Relaxed structures from a DFT study of interstitial H near the interface of orthorhombic HfO2(100) on amorphous Al2O3

They can include metastable forms and reference structures, such as a clean host or a free molecule. Learned potentials proposed many of the starting structures, and made any amorphous part.

A periodic cell (Al54HHf50O181, net moment 1 μB), relaxed in r2SCAN:
286
Lattice="11.2608 0 0 0.0512 11.2991 0 0 0 24.4026" pbc="T T T"
O 7.09 3.962 0.047
O 6.179 1.592 0.094
O 3.612 8.162 0.107
O 7.469 8.699 0.123
O 4.501 10.734 0.09
O 1.396 3.417 0.166
O 4.668 4.474 0.228
O 8.588 6.116 0.16
O 10.05 10.063 0.362
O 8.937 2.186 0.484
O 11.089 6.474 0.528
O 1.826 10.968 0.528
Hf 6.407 11.065 0.944
Hf 1.906 1.675 1.131
Hf 8.828 4.257 1.143
Hf 4.133 6.379 1.051
Hf 11.062 8.349 1.217
Hf 1.071 5.08 1.417
Hf 9.844 0.635 1.544
Hf 5.524 3.039 1.459
Hf 7.52 7.208 1.504
Hf 3.255 9.705 1.462
O 3.77 1.807 1.816
O 8.157 10.905 1.962
O 10.604 4.026 2.065
O 1.551 8.552 2.059
O 5.909 6.147 2.217
O 9.432 7.912 2.405
O 0.439 1.153 2.49
O 2.811 5.632 2.516
O 5.1 10.183 2.459
O 7.307 3.41 2.55
O 6.055 1.21 2.678
O 3.87 7.969 2.712
O 1.636 3.39 2.762
O 8.346 5.658 2.779
O 10.571 10.229 2.816
O 0.405 6.356 3.128
O 7.099 8.512 3.123
O 2.665 10.881 3.139
O 9.381 1.755 3.22
O 4.886 3.923 3.231
Hf 4.345 0.647 3.711
Hf 8.8 9.636 3.688
Hf 11.117 2.896 3.765
Hf 6.584 5.12 3.849
Hf 2.127 7.409 3.773
Hf 7.536 1.842 4.067
Hf 3.069 4.079 4.104
Hf 9.855 6.355 4.071
Hf 5.321 8.631 4.084
Hf 0.818 10.87 4.091
O 3.16 2.009 4.618
O 0.949 8.824 4.634
O 7.686 11.065 4.607
O 9.959 4.316 4.654
O 5.43 6.58 4.688
O 0.151 1.303 5.125
O 2.408 5.825 5.115
O 9.184 8.094 5.076
O 4.676 10.375 5.105
O 6.909 3.544 5.177
O 5.778 1.31 5.336
O 3.548 8.101 5.349
O 1.299 3.552 5.373
O 8.062 5.823 5.362
O 10.317 10.35 5.372
O 8.788 2.027 5.825
O 4.311 4.287 5.843
O 11.064 6.558 5.821
O 6.582 8.827 5.816
O 2.057 11.052 5.848
Hf 1.942 1.801 6.388
Hf 8.711 4.08 6.391
Hf 4.212 6.355 6.386
Hf 10.972 8.626 6.37
Hf 6.491 10.873 6.364
Hf 9.95 0.621 6.708
Hf 5.477 2.873 6.728
Hf 0.963 5.137 6.707
Hf 7.737 7.407 6.707
Hf 3.246 9.667 6.733
O 6.054 6.245 7.243
O 3.768 1.697 7.273
O 10.533 3.967 7.282
O 1.534 8.505 7.259
O 8.299 10.753 7.267
O 0.466 1.146 7.747
O 2.737 5.652 7.693
O 9.52 7.932 7.746
O 7.251 3.413 7.759
O 5.065 10.162 7.767
O 6.134 1.145 7.992
O 1.629 3.38 7.999
O 8.422 5.657 7.964
O 3.897 7.92 7.969
O 10.659 10.181 7.959
O 9.363 1.752 8.465
O 4.905 3.994 8.46
O 0.385 6.234 8.462
O 7.172 8.472 8.479
O 2.714 10.722 8.498
Hf 4.376 0.576 9.008
Hf 11.071 2.852 9.004
Hf 6.605 5.153 8.989
Hf 2.106 7.372 8.973
Hf 8.898 9.662 9.003
Hf 3.1 4.029 9.316
Hf 9.843 6.344 9.345
Hf 7.571 1.867 9.393
Hf 5.362 8.574 9.366
Hf 0.842 10.848 9.351
O 5.354 6.523 9.818
O 3.316 2.036 9.919
O 0.93 8.745 9.912
O 7.715 11.088 9.888
O 9.969 4.304 9.96
O 2.42 5.733 10.224
O 11.222 1.244 10.398
O 6.923 3.592 10.354
O 9.233 8.078 10.398
O 8.013 5.848 10.53
O 4.701 10.328 10.472
O 1.285 3.477 10.625
O 3.494 8.043 10.615
O 10.265 10.352 10.574
O 5.769 1.319 10.663
O 6.645 8.846 11.069
O 8.722 1.996 11.193
O 4.314 4.255 11.209
O 11.045 6.557 11.195
O 1.984 10.826 11.232
Hf 1.846 1.572 11.352
Hf 8.58 4.127 11.635
Hf 4.094 6.275 11.576
Hf 10.993 8.695 11.609
Hf 6.615 10.849 11.583
Hf 0.827 5.023 11.878
Hf 7.818 7.371 11.938
Hf 3.275 9.517 12.028
Hf 10.02 0.634 12.115
Hf 5.32 2.751 12.125
O 5.899 6.653 12.37
O 3.435 1.866 12.645
O 10.416 4.056 12.606
O 8.398 10.6 12.633
O 2.392 5.92 12.711
O 1.474 8.464 12.773
O 0.439 1.597 12.915
O 7.061 3.419 12.968
O 8.337 5.682 13.094
O 9.596 8.039 13.097
O 5.081 10.097 13.136
O 11.03 10.277 13.077
O 6.161 0.938 13.185
H 4.886 11.059 13.215
O 3.872 7.751 13.375
O 1.384 3.855 13.83
O 7.269 8.25 13.786
O 9.402 1.919 13.874
Al 10.951 2.922 13.905
O 2.83 10.356 13.904
Al 2.124 7.134 14.021
Al 5.622 7.53 13.959
Al 8.634 9.456 14.023
Al 2.854 2.776 14.06
O 4.384 3.68 14.084
Al 1.151 9.866 14.168
Al 7.884 2.663 14.314
O 0.321 6.319 14.428
Al 7.695 5.611 14.73
Al 10.127 7.288 14.688
Al 6.39 0.327 14.832
O 5.925 5.926 14.828
Al 4.12 9.839 15.057
Al 4.443 5.009 15.189
O 7.765 10.501 15.225
O 2.78 5.77 15.318
O 1.609 8.371 15.279
O 8.123 4.046 15.412
Al 0.997 4.909 15.357
O 10.007 8.98 15.361
O 6.952 1.809 15.493
O 2.285 2.075 15.477
O 5.219 8.43 15.463
O 10.811 3.798 15.562
O 0.747 10.921 15.612
O 8.87 6.554 15.703
O 5.028 11.239 15.755
Al 1.609 0.905 16.482
O 3.197 9.902 16.572
Al 10.955 9.9 16.561
Al 9.395 3.899 16.66
O 4.41 4.783 16.948
Al 8.165 10.237 16.926
Al 6.073 8.088 16.996
Al 2.188 8.582 16.952
Al 7.311 1.974 17.178
O 1.17 5.21 17.189
O 9.054 2.267 17.314
O 7.812 8.564 17.287
O 6.606 6.402 17.419
O 9.758 10.812 17.426
Al 2.921 5.625 17.459
Al 4.321 10.988 17.474
Al 8.528 6.831 17.623
O 7.234 0.27 17.706
O 0.433 1.363 17.744
O 3.12 7.345 17.741
O 2.79 0.703 17.812
O 0.712 9.139 17.797
O 6.423 3.179 17.933
Al 5.9 4.811 17.91
O 5.334 9.397 17.891
O 8.994 5.037 17.958
O 10.284 7.141 18.22
Al 10.041 1.117 18.29
Al 0.214 5.843 18.554
O 5.029 0.278 19.009
Al 1.634 1.119 19.136
O 3.109 5.345 19.284
Al 11.293 8.316 19.282
Al 6.875 0.116 19.428
O 1.219 6.994 19.447
Al 4.992 9.228 19.584
O 1.679 2.87 19.712
O 5.813 4.928 19.671
O 7.957 6.782 19.699
Al 3.06 7.232 19.736
O 10.18 2.151 19.789
O 10.824 4.764 19.78
O 4.985 7.484 19.84
O 3.209 9.194 19.809
O 8.802 0.215 19.892
Al 9.015 5.139 19.946
O 0.523 11.158 19.936
O 9.774 8.883 20.117
Al 3.058 3.887 20.226
O 4.439 2.825 20.307
O 8.083 3.712 20.301
Al 6.282 6.447 20.323
O 6.436 9.987 20.333
Al 4.412 1.081 20.436
O 6.805 1.615 20.356
Al 0.105 3.234 20.411
O 2.732 0.574 20.488
Al 6.251 3.366 20.455
Al 8.584 2.004 20.618
Al 10.226 10.558 20.639
Al 2.045 10.225 20.72
O 0.811 8.927 20.952
Al 8.866 7.681 21.132
O 9.276 5.984 21.567
O 3.026 7.171 21.776
O 4.983 0.309 21.946
O 2.536 4.301 21.92
O 7.712 8.698 22.035
O 0.238 2.781 22.115
O 6.388 6.247 22.061
Al 6.313 10.277 22.086
O 6.202 3.503 22.269
O 8.72 2.067 22.384
O 0.47 6.336 22.428
Al 0.283 8.092 22.395
O 2.762 10.09 22.399
O 10.256 10.572 22.386
O 5.272 8.883 22.522
Al 2.134 5.9 22.629
Al 3.574 8.544 22.786
Al 1.811 2.998 22.908
O 9.834 7.985 22.886
Al 3.639 0.155 23.107
Al 6.553 7.769 23.099
Al 10.021 6.002 23.29
O 2.743 1.62 23.397
Al 7.272 2.482 23.382
Al 10.159 2.484 23.403
Al 6.021 4.967 23.384
Al 8.815 9.575 23.391
O 7.416 10.867 23.368
O 10.004 4.231 23.774
O 0.827 8.923 23.813
Al 0.274 10.669 23.79
O 11.125 1.125 24.218
O 5.886 6.674 24.314
O 2.421 5.84 24.356

A periodic cell (Al54HHf50O181, charge -1), relaxed in r2SCAN:
286
Lattice="11.2608 0 0 0.0512 11.2991 0 0 0 24.4026" pbc="T T T"
O 7.096 3.954 0.016
O 6.172 1.596 0.077
O 3.613 8.156 0.108
O 7.489 8.682 0.12
O 4.499 10.741 0.087
O 1.383 3.41 0.15
O 4.674 4.475 0.225
O 8.593 6.103 0.155
O 10.061 10.05 0.37
O 8.971 2.183 0.512
O 11.093 6.462 0.524
O 1.828 10.962 0.523
Hf 6.41 11.069 0.939
Hf 1.905 1.67 1.118
Hf 8.831 4.241 1.135
Hf 4.135 6.378 1.053
Hf 11.069 8.332 1.217
Hf 1.076 5.07 1.414
Hf 9.851 0.624 1.546
Hf 5.524 3.037 1.451
Hf 7.53 7.196 1.501
Hf 3.26 9.703 1.457
O 3.772 1.809 1.799
O 8.158 10.898 1.958
O 10.606 4.033 2.066
O 1.554 8.553 2.063
O 5.912 6.142 2.215
O 9.437 7.901 2.401
O 5.108 10.173 2.441
O 0.444 1.147 2.48
O 7.306 3.405 2.534
O 2.816 5.626 2.516
O 6.058 1.206 2.668
O 3.873 7.963 2.709
O 1.64 3.386 2.757
O 8.35 5.647 2.777
O 10.566 10.223 2.833
O 0.412 6.356 3.12
O 7.106 8.506 3.11
O 2.668 10.882 3.126
O 9.386 1.754 3.22
O 4.888 3.918 3.225
Hf 4.348 0.642 3.702
Hf 8.799 9.624 3.689
Hf 11.122 2.888 3.763
Hf 6.588 5.111 3.848
Hf 2.131 7.404 3.774
Hf 7.542 1.836 4.062
Hf 3.074 4.074 4.106
Hf 9.865 6.34 4.067
Hf 5.331 8.619 4.075
Hf 0.824 10.859 4.092
O 3.168 2.007 4.606
O 0.96 8.816 4.641
O 7.707 11.066 4.604
O 9.967 4.306 4.651
O 5.437 6.571 4.687
O 0.154 1.294 5.105
O 2.413 5.819 5.117
O 9.194 8.081 5.067
O 4.683 10.362 5.066
O 6.917 3.533 5.163
O 5.78 1.3 5.326
O 3.555 8.091 5.345
O 1.31 3.544 5.378
O 8.068 5.81 5.357
O 10.334 10.335 5.401
O 8.793 2.022 5.824
O 4.323 4.283 5.84
O 11.075 6.545 5.816
O 6.605 8.821 5.794
O 2.081 11.056 5.82
Hf 1.944 1.793 6.386
Hf 8.719 4.073 6.399
Hf 4.215 6.345 6.391
Hf 10.969 8.604 6.387
Hf 6.492 10.868 6.358
Hf 9.94 0.615 6.713
Hf 5.48 2.861 6.73
Hf 0.971 5.127 6.727
Hf 7.757 7.396 6.7
Hf 3.249 9.661 6.71
O 3.77 1.697 7.264
O 10.541 3.953 7.281
O 6.056 6.25 7.253
O 1.531 8.534 7.277
O 8.283 10.772 7.293
O 0.469 1.114 7.7
O 7.249 3.406 7.738
O 2.75 5.64 7.703
O 9.522 7.917 7.74
O 5.04 10.17 7.689
O 6.14 1.136 7.983
O 1.619 3.372 8.029
O 8.432 5.645 7.962
O 3.894 7.914 7.955
O 10.609 10.163 8
O 7.191 8.482 8.44
O 9.38 1.744 8.478
O 4.899 3.944 8.48
O 0.402 6.247 8.452
O 2.691 10.754 8.468
Hf 4.387 0.563 8.995
Hf 11.079 2.849 9.034
Hf 6.615 5.124 8.992
Hf 2.134 7.362 8.999
Hf 8.819 9.701 9.079
Hf 9.861 6.377 9.342
Hf 5.399 8.49 9.338
Hf 0.834 10.769 9.277
Hf 7.579 1.824 9.419
Hf 3.101 3.99 9.37
O 5.343 6.469 9.819
O 3.179 1.928 9.906
O 0.907 8.742 9.876
O 10.033 4.342 9.972
O 7.669 11.116 9.976
O 2.424 5.722 10.23
O 0.207 1.202 10.256
O 6.988 3.579 10.328
O 4.779 10.215 10.275
O 9.267 8.103 10.392
O 8.027 5.872 10.515
O 5.703 1.364 10.644
O 3.51 8.049 10.63
O 10.264 10.403 10.607
O 1.313 3.452 10.703
O 6.725 8.846 11.013
O 2.018 10.832 11.148
O 8.851 2.033 11.152
O 4.337 4.246 11.201
O 11.068 6.588 11.181
Hf 1.88 1.516 11.501
Hf 8.591 4.157 11.628
Hf 4.082 6.298 11.616
Hf 11.034 8.727 11.629
Hf 6.326 10.83 11.69
Hf 0.806 5.028 11.876
Hf 7.848 7.404 11.939
H 4.262 0.006 12.083
Hf 3.452 9.618 12.075
Hf 9.92 0.594 12.166
Hf 5.299 2.743 12.177
O 5.894 6.791 12.337
O 10.403 4.09 12.624
O 3.356 2.085 12.719
O 2.363 5.894 12.722
O 8.359 10.633 12.682
O 1.473 8.509 12.786
O 0.385 1.623 12.897
O 7.065 3.426 12.928
O 8.335 5.69 13.07
O 9.662 8.073 13.093
O 11.05 10.325 13.103
O 6.152 0.981 13.195
O 5.312 9.666 13.272
O 3.808 7.689 13.403
O 9.364 1.958 13.9
Al 10.912 2.955 13.916
O 1.342 3.878 13.891
Al 5.621 7.791 13.878
O 7.413 8.15 13.879
O 2.878 10.4 13.901
Al 2.107 7.157 14.009
Al 8.642 9.479 14.047
O 4.424 3.801 14.123
Al 2.877 2.947 14.164
Al 1.201 9.879 14.156
Al 7.843 2.724 14.327
O 0.32 6.353 14.435
Al 7.669 5.754 14.701
Al 10.149 7.338 14.703
Al 6.387 0.331 14.8
O 5.925 6.071 14.787
Al 4.218 9.891 14.996
Al 4.48 5.168 15.18
O 1.577 8.399 15.281
O 7.766 10.519 15.25
O 8.03 4.139 15.392
Al 0.955 4.95 15.379
O 2.756 5.798 15.354
O 10.001 9.025 15.388
O 6.941 1.821 15.495
O 2.358 2.141 15.541
O 5.228 8.452 15.509
O 10.753 3.857 15.562
O 0.784 10.957 15.605
O 8.926 6.558 15.729
O 5.066 11.275 15.785
Al 1.68 0.916 16.471
O 3.23 9.917 16.518
Al 9.319 4.002 16.615
Al 10.989 9.937 16.558
O 4.444 4.862 16.934
Al 2.211 8.615 16.929
Al 8.195 10.268 16.938
Al 6.103 8.109 16.99
Al 7.291 1.987 17.177
O 9.038 2.339 17.241
O 1.156 5.212 17.204
O 7.842 8.597 17.314
Al 2.917 5.644 17.428
O 6.638 6.432 17.421
O 9.795 10.877 17.431
Al 4.346 10.971 17.465
Al 8.54 6.86 17.634
O 0.492 1.417 17.712
O 7.287 0.298 17.751
O 2.806 0.667 17.831
O 3.088 7.361 17.754
O 0.727 9.156 17.799
Al 5.926 4.841 17.895
O 5.344 9.395 17.907
O 6.418 3.191 17.962
O 8.946 5.061 17.98
Al 10.091 1.232 18.14
O 10.295 7.137 18.238
Al 0.219 5.835 18.578
O 5.043 0.282 19
Al 1.653 1.104 19.139
O 3.095 5.338 19.266
Al 0.046 8.322 19.283
Al 6.878 0.098 19.46
O 1.21 6.983 19.481
Al 4.974 9.219 19.587
O 10.133 2.09 19.734
O 1.656 2.851 19.719
O 5.825 4.952 19.658
O 7.952 6.803 19.713
Al 3.049 7.226 19.726
O 10.802 4.726 19.766
O 4.965 7.478 19.849
O 3.199 9.192 19.811
Al 8.996 5.132 19.942
O 0.534 11.165 19.948
O 8.7 0.154 20.071
O 9.791 8.884 20.119
Al 3.032 3.884 20.212
O 4.422 2.837 20.281
O 8.085 3.689 20.305
Al 6.28 6.464 20.325
O 6.398 9.97 20.348
Al 4.439 1.09 20.429
O 6.755 1.623 20.362
Al 0.062 3.183 20.383
Al 6.238 3.376 20.41
O 2.754 0.572 20.496
Al 8.548 1.958 20.625
Al 10.214 10.57 20.644
Al 2.047 10.229 20.726
O 0.823 8.926 20.96
Al 8.872 7.684 21.128
O 9.279 5.979 21.56
O 3.03 7.16 21.785
O 2.511 4.288 21.912
O 4.993 0.318 21.955
O 7.721 8.703 22.036
O 0.201 2.746 22.092
O 6.394 6.256 22.061
Al 6.316 10.273 22.093
O 6.163 3.526 22.238
O 8.687 2.066 22.396
O 0.47 6.329 22.428
Al 0.288 8.088 22.393
O 2.77 10.084 22.403
O 10.278 10.556 22.396
O 5.277 8.881 22.542
Al 2.132 5.889 22.629
Al 3.578 8.536 22.787
Al 1.777 2.979 22.886
O 9.839 7.976 22.886
Al 3.64 0.157 23.098
Al 6.565 7.771 23.103
Al 7.209 2.496 23.328
Al 10.023 5.992 23.281
O 2.727 1.614 23.384
Al 10.137 2.468 23.409
Al 6.017 4.978 23.376
Al 8.826 9.569 23.392
O 7.417 10.857 23.381
O 10.006 4.22 23.765
O 0.835 8.908 23.817
Al 0.283 10.656 23.792
O 11.127 1.112 24.212
O 5.889 6.673 24.314
O 2.426 5.831 24.356

A periodic cell (Al54HHf50O181, charge -1), relaxed in r2SCAN:
286
Lattice="11.2608 0 0 0.0512 11.2991 0 0 0 24.4026" pbc="T T T"
O 7.086 3.955 0.023
O 6.166 1.596 0.082
O 1.378 3.409 0.15
O 3.609 8.159 0.115
O 7.487 8.676 0.12
O 4.49 10.745 0.094
O 4.665 4.473 0.231
O 8.584 6.104 0.158
O 10.053 10.051 0.375
O 8.962 2.184 0.517
O 11.084 6.462 0.529
O 1.816 10.961 0.538
Hf 6.401 11.07 0.939
Hf 1.895 1.671 1.123
Hf 8.822 4.243 1.138
Hf 4.126 6.378 1.056
Hf 11.06 8.332 1.222
Hf 1.066 5.07 1.416
Hf 5.514 3.037 1.458
Hf 7.521 7.198 1.506
Hf 3.25 9.704 1.463
Hf 9.843 0.623 1.552
O 3.761 1.807 1.81
O 8.146 10.898 1.966
O 10.597 4.031 2.071
O 1.545 8.553 2.068
O 5.903 6.143 2.217
O 9.424 7.904 2.406
O 0.435 1.148 2.489
O 7.296 3.406 2.542
O 2.804 5.628 2.519
O 5.096 10.178 2.457
O 6.046 1.207 2.675
O 3.862 7.964 2.717
O 1.629 3.386 2.758
O 8.339 5.648 2.78
O 10.557 10.224 2.836
O 0.398 6.358 3.123
O 7.09 8.504 3.123
O 2.66 10.875 3.142
O 9.374 1.749 3.229
O 4.877 3.92 3.229
Hf 4.338 0.642 3.711
Hf 8.787 9.628 3.695
Hf 11.11 2.889 3.768
Hf 2.118 7.407 3.779
Hf 6.575 5.114 3.852
Hf 7.529 1.835 4.069
Hf 3.061 4.075 4.108
Hf 9.848 6.343 4.072
Hf 5.314 8.624 4.087
Hf 0.813 10.859 4.099
O 3.154 2.005 4.612
O 0.938 8.814 4.644
O 7.683 11.061 4.618
O 9.95 4.307 4.655
O 5.42 6.574 4.689
O 0.14 1.293 5.116
O 2.397 5.82 5.118
O 9.174 8.084 5.074
O 4.668 10.369 5.104
O 6.901 3.535 5.171
O 5.768 1.302 5.334
O 1.295 3.543 5.374
O 8.051 5.816 5.36
O 3.538 8.096 5.356
O 10.31 10.337 5.396
O 8.776 2.021 5.829
O 4.305 4.281 5.843
O 11.057 6.548 5.817
O 6.573 8.823 5.816
O 2.063 11.048 5.839
Hf 1.941 1.79 6.391
Hf 8.69 4.076 6.401
Hf 4.204 6.348 6.395
Hf 10.95 8.607 6.384
Hf 6.471 10.872 6.376
Hf 9.927 0.616 6.713
Hf 5.464 2.861 6.741
Hf 0.951 5.125 6.715
Hf 7.724 7.398 6.714
Hf 3.246 9.664 6.739
O 6.044 6.224 7.244
O 3.762 1.691 7.272
O 10.517 3.955 7.279
O 1.518 8.534 7.277
O 8.27 10.764 7.294
O 0.458 1.112 7.716
O 2.728 5.641 7.695
O 9.495 7.921 7.743
O 7.236 3.402 7.758
O 5.045 10.164 7.773
O 6.125 1.135 7.995
O 1.593 3.373 8.01
O 8.409 5.645 7.965
O 3.891 7.919 7.973
O 10.607 10.155 7.984
O 0.377 6.256 8.442
O 9.357 1.734 8.479
O 4.884 3.959 8.474
O 7.152 8.47 8.469
O 2.688 10.743 8.488
Hf 4.389 0.559 9.048
Hf 11.05 2.853 9.018
Hf 6.59 5.133 8.999
Hf 2.115 7.359 8.98
Hf 8.804 9.701 9.069
Hf 3.08 4.001 9.343
Hf 9.835 6.38 9.332
Hf 0.815 10.784 9.272
Hf 7.553 1.813 9.441
Hf 5.369 8.552 9.415
O 5.339 6.495 9.814
O 3.16 1.95 9.876
O 0.94 8.763 9.909
O 10.019 4.346 9.968
O 7.673 11.104 9.99
O 2.388 5.722 10.215
O 0.16 1.211 10.279
O 6.93 3.575 10.365
O 9.243 8.107 10.396
O 8.017 5.861 10.518
O 4.696 10.292 10.466
O 3.491 8.001 10.619
O 10.287 10.395 10.559
O 5.692 1.33 10.661
O 1.28 3.463 10.667
O 6.721 8.844 11.039
O 8.839 2.049 11.143
O 2.052 10.913 11.13
O 4.278 4.237 11.169
O 11.03 6.594 11.166
Hf 1.868 1.584 11.48
Hf 8.589 4.157 11.631
Hf 4.062 6.243 11.614
Hf 10.985 8.73 11.622
Hf 0.771 5.036 11.842
Hf 6.458 10.78 11.847
Hf 7.843 7.388 11.948
Hf 3.244 9.492 12.025
Hf 9.996 0.631 12.107
Hf 5.351 2.759 12.14
O 5.886 6.749 12.323
O 10.402 4.091 12.626
O 8.529 10.642 12.604
O 3.398 1.993 12.678
O 2.318 5.859 12.704
O 1.46 8.456 12.756
O 0.417 1.635 12.907
O 7.097 3.442 12.941
O 4.969 9.666 13.034
O 8.339 5.698 13.083
O 9.642 8.077 13.109
O 11.099 10.324 13.052
O 6.01 1.079 13.173
O 3.785 7.562 13.419
H 6.704 10.322 13.66
O 7.361 8.191 13.841
O 2.797 10.425 13.845
O 9.387 1.964 13.871
Al 10.925 2.957 13.92
O 1.359 3.837 13.905
Al 5.579 7.727 13.853
Al 2.086 7.104 14.022
Al 2.901 2.884 14.125
O 4.403 3.815 14.059
Al 8.622 9.522 14.051
Al 1.16 9.879 14.185
Al 7.876 2.726 14.33
O 0.314 6.332 14.446
Al 6.485 0.262 14.717
Al 7.666 5.737 14.714
Al 10.15 7.334 14.711
O 5.917 6.061 14.79
Al 4.195 9.943 14.9
Al 4.462 5.146 15.162
O 1.602 8.387 15.262
O 8.012 10.623 15.332
O 8.041 4.134 15.402
Al 0.967 4.925 15.384
O 2.741 5.772 15.355
O 5.242 8.51 15.427
O 10.077 9 15.391
O 6.978 1.782 15.453
O 2.429 2.071 15.513
O 10.757 3.85 15.568
O 0.765 10.954 15.626
O 8.905 6.573 15.725
O 5.132 11.247 15.726
Al 1.711 0.89 16.467
O 3.235 9.948 16.452
Al 9.326 3.993 16.626
Al 11.004 9.918 16.593
O 4.444 4.851 16.918
Al 6.107 8.127 16.927
Al 2.248 8.624 16.904
Al 8.254 10.278 17.006
Al 7.306 1.964 17.139
O 9.059 2.324 17.225
O 1.161 5.195 17.212
O 7.845 8.605 17.309
Al 2.921 5.637 17.428
O 6.631 6.446 17.396
Al 4.383 10.97 17.411
O 9.853 10.847 17.539
Al 8.535 6.866 17.637
O 0.531 1.436 17.705
O 3.103 7.359 17.737
O 7.318 0.302 17.78
O 2.831 0.647 17.831
O 0.773 9.139 17.805
O 6.443 3.193 17.899
Al 5.938 4.838 17.868
O 5.326 9.377 17.871
O 8.946 5.063 17.979
Al 10.132 1.244 18.126
O 10.301 7.138 18.237
Al 0.221 5.829 18.579
O 5.057 0.266 18.981
Al 1.679 1.099 19.137
O 3.109 5.335 19.264
Al 0.066 8.318 19.286
Al 6.884 0.096 19.475
O 1.22 6.97 19.482
O 5.845 4.945 19.635
Al 4.972 9.219 19.558
O 10.129 2.07 19.731
O 1.661 2.844 19.728
O 7.954 6.805 19.704
Al 3.057 7.224 19.722
O 10.8 4.713 19.762
O 4.965 7.478 19.844
O 3.2 9.185 19.804
Al 8.996 5.128 19.941
O 0.548 11.168 19.954
O 8.675 0.139 20.141
O 9.804 8.882 20.119
Al 3.034 3.883 20.214
O 4.426 2.838 20.275
O 8.088 3.682 20.308
Al 6.279 6.463 20.314
O 6.391 9.955 20.337
Al 4.461 1.086 20.413
O 6.741 1.629 20.36
Al 0.06 3.169 20.381
Al 6.239 3.383 20.422
O 2.775 0.567 20.495
Al 8.542 1.948 20.633
Al 10.219 10.572 20.647
Al 2.057 10.226 20.725
O 0.834 8.92 20.962
Al 8.874 7.687 21.121
O 9.277 5.981 21.556
O 3.035 7.157 21.791
O 5.005 0.313 21.95
O 2.51 4.287 21.914
O 7.721 8.704 22.034
O 0.196 2.743 22.094
O 6.392 6.252 22.054
Al 6.324 10.26 22.086
O 6.158 3.528 22.244
O 8.682 2.07 22.403
O 0.468 6.332 22.431
Al 0.286 8.092 22.396
O 2.774 10.083 22.405
O 10.291 10.55 22.401
Al 2.13 5.889 22.63
O 5.28 8.879 22.552
Al 3.581 8.534 22.79
Al 1.774 2.976 22.886
O 9.835 7.975 22.889
Al 3.649 0.159 23.089
Al 6.566 7.764 23.101
Al 7.206 2.497 23.336
Al 10.018 5.995 23.282
O 2.723 1.609 23.387
Al 10.133 2.47 23.414
Al 6.01 4.98 23.38
Al 8.825 9.567 23.394
O 7.414 10.853 23.387
O 10 4.222 23.769
O 0.831 8.907 23.826
Al 0.28 10.656 23.8
O 11.12 1.114 24.22
O 5.88 6.668 24.31
O 2.418 5.832 24.359
